First-principles data

Crystal  Symmetry  Case  Theory  Work function [eV]
(110) CoNi$_{3}$ surface  P4/mmm  3.5 Å slab  PBEsol+SOC  5.03
YSc$_{2}$Cu  -  (110) slab, ~8 Å thick, indexed on the ordered crystal's axes, outermost Sc replaced by Li  HSE06  2.99
(010) Y$_{3}$Ir surface  Pnma  4.6 Å slab  r²SCAN  2.72
(100) GdPd$_{2}$Si surface  Pnma  7.3 Å slab  r²SCAN  4.46